[DFT-PBEsol] CoCu2 (I4/mmm), (110) surface, 3.5 Å film: surface energy σ = 2.05 J m⁻²